First-principles data

We ran r²SCAN+rVV10 on a Sb dopant on a Mn site in quadruple perovskite CaCu3Mn4O12 (No. 204) (1-in-8 replacement) and found that its largest spin moment on one atom is 2.894 μB.